First-principles data

Calculations on the band of the skeletal bend at N bonded to two C and Hf (mixed with the skeletal bend at Hf bonded to Ge and three N; the 2nd highest in wavenumber of 3 such; one mode per cell) at the reacting site after the step Ge-H* + Hf(NEtMe)4 → Ge-Hf(NEtMe)3* + HNEtMe on dimerized Ge(100) slab (2×1 reconstruction, one terminal H per dimer atom) (1.3 nm² cell) with GGA-PBEsol (remark: the product may have lower forms) yield a harmonic wavenumber of 406 cm-1.
With GGA-PBEsol, we obtain for the band of the rock of CH3 bonded to Si (mixed with the antisymmetric Si-C stretch of CH3 bonded to Si; the 2nd highest in wavenumber of 3 such; 2 modes per cell) at the reacting site after the step O-H* + SiMe3(NMe2) → O-SiMe3* + HNMe2 on hydroxylated monoclinic HfO2(-111) slab carrying 2.3 bridging and 2.3 terminal OH groups per square nanometer (1.3 nm² cell) (remark: such values missed their lab check in r2SCAN+rVV10; the product may have lower forms) a harmonic wavenumber (intensity-weighted mean) of 724 cm-1.
Calculations on the band of the antisymmetric Mo-O stretch of O bonded to three Mo (the higher in wavenumber of 2 such; 8 modes per cell) on Mo(110), with half a layer of O in threefold hollows (2×1) (1.1 nm² cell) with GGA-PBEsol (remark: such values missed their lab check in r2SCAN+rVV10) yield a harmonic wavenumber (intensity-weighted mean) of 445 cm-1.
With rev-vdW-DF2, we obtain for the band of the umbrella of CH3 bonded to C (mixed with the wag of CH2 bonded to C and N; 3 modes per cell) at the reacting site after the step O-H* + Hf(NEtMe)4 → O-Hf(NEtMe)3* + HNEtMe on OH/H-terminated Si(100)-(2×1) (one of each per dimer, all OH on the same side of the dimer row) (1.2 nm² cell) (remark: the product may have lower forms) a harmonic wavenumber (intensity-weighted mean) of 1349 cm-1.